| crystal | space group | system | theory | remark | result |
|---|---|---|---|---|---|
| α-cristobalite SiO2 (101) with silanol number α_OH = 4.9 nm⁻² (single silanols) | - | C atom (bonded to 3 H and C; one of 6 alike) of intact adsorbed Al(iPr)3, adsorbate coverage of 0.61 per nm² | r2SCAN on r2SCAN+rVV10 geometries | - | Bader charge on C in the ground state 0.01 e; C Bader charge (core-hole state, incl. hole charge) -1.09 e; change in adsorbate Bader electron population from the ground state to the core-hole state (overestimates electron transfer) 0.05; peak-to-peak variation of the initial-state carbon 1s shift among like atoms 0.64 eV |
| ordered Mg0.125Zn0.875Se | F-43m | Cu interstitial defect, atomically ordered alloy | HSE06 | a lower state may be missing; this method missed its lab check | maximum stable charge state 1 e; q_min (lowest stable charge state) 0.00 e |